First-principles data

r2SCAN+rVV10 gives a slab of Pca2_1 Hf0.5Zr0.5O2(111) in contact on both sides with the (111) surface of short-circuited palladium electrodes (6 cation planes thick, ordered alloy, fcc Pd strained to fit the film, abrupt single-domain model, polarization counted from cubic fluorite, at the interface that the polarization points away from) (remark: not checked against measurements) an area-normalised count of contacts from film zirconium to electrode palladium of 13.3 per nm², a d_min(Zr_film–Pd_electrode) of 3.06 Å and a ⟨d⟩ of Zr(film)–Pd(electrode) contacts of 3.42 Å.